When In2GaP3 [Cm] (-0.5% biaxial strain in the (001) plane) is calculated with LDA, the conduction-band effective mass is 0.07 m0.
We ran PBEsol on 27R-silicon carbide and found that its conduction-band effective mass is 0.39 m0. Measurements on SiC (α, P63mc) find an electron mass of 0.6 m_e (averaged effective mass).
We ran r2SCAN on orthorhombic ordered PbS₀.₂₅Se₀.₂₅Te₀.₅ [Pmm2] (+1.6% biaxial strain in the (001) plane, other dimensions held) (remark: doubtful: the result may have an error that comes from the set-up or the analysis) and found that its conduction-band effective mass is 0.23 m0.
We ran PBE on monoclinic aluminum tin tungsten oxide Al$_2$SnWO$_8$ [Cm, no. 8] (+3.38% shear strain between [100] and [010]) (remark: doubtful) and found that its conduction-band effective mass is 2.17 m0.
We ran revPBE+D3(BJ) on Bi3InS3Se3 [R3m] and found that its conduction-band effective mass is 0.19 m0.
When cubic ordered CdTe$_{0.25}$S$_{0.75}$ [P$\bar{4}$3m, no. 215] is calculated with PBEsol, the conduction-band effective mass is 0.08 m0.
We ran PBEsol on CdZnSe2 [Cm] and found that its conduction-band effective mass is 0.07 m0.
We ran PBE on monoclinic NaHTeO$_4$ [P2$_1$/c, no. 14] (on the lattice of NaHSeO4) and found that its conduction-band effective mass is 0.55 m0.
When delafossite InCuO2 [R-3m] (at 1.5 GPa) is calculated with mBJ, the conduction-band effective mass is 0.60 m0.
We ran PBE on rhombohedral molybdenum disulphide (+0.5% biaxial strain in the (0001) plane) and found that its conduction-band effective mass is 0.64 m0. Experiment gives MoS2 (P63/mmc) an electron mass of 0.85 m_e (approximate, electron-doped surface layer, density of order 1e13 cm-2, ARPES).
We ran LDA on tetragonal ordered AlAs$_{0.5}$Sb$_{0.5}$ [P$\bar{4}$m2, no. 115] and found that its conduction-band effective mass is 0.12 m0.
We ran r2SCAN on monoclinic calcium yttrium niobium oxide Ca$_2$YNbO$_6$ [Cc, no. 9] and found that its conduction-band effective mass is 3.08 m0.